| formula | symmetry | case | theory | result |
|---|---|---|---|---|
| MgHgSi2P4 | I-4 | - | r2SCANh, of the electrons alone, at long wavelengths | birefringence 0.070; refractive index 3.024 |
| Nd11Au4In9 | Cmmm, No. 65 | (110) face | r²SCAN | work function 3.0 eV |